Simulation summary

- adsorbed HBr on bare Rh(111), coverage 1.01 per nm², intact: RPBE (remark: the same calculation in r2SCAN+rVV10 missed its lab check; at best metastable, as a reacted form is lower in r2SCAN+rVV10) E_ad (negative values indicate attraction to the surface) 0.02 eV
- SiH3Cl adsorbed on Si-terminated tetragonal MoSi2(112): optB88-vdW//rev-vdW-DF2 (remark: the same calculation in rev-vdW-DF2 missed its lab check) adsorption energy, with more negative values meaning stronger binding -0.40 eV, formation energy relative to SiH₄(g), HCl(g) and H₂(g) -1.18 eV
- SiO on the Si-terminated (110) surface of Mo₃Si: RPBE//rev-vdW-DF2 (remark: the same calculation in rev-vdW-DF2 missed its lab check) adsorption energy, with more negative values meaning stronger binding -2.16 eV, formation energy relative to H₂O(g), SiH₄(g) and H₂(g) -0.80 eV
- EtOH adsorbed on hydroxylated monoclinic HfO2(001), with 7.6 bridging OH per nm², coverage 0.95 per nm², intact: rev-vdW-DF2//r2SCAN+rVV10 (remark: not checked against measurements) E_ad (negative values indicate attraction to the surface) -1.04 eV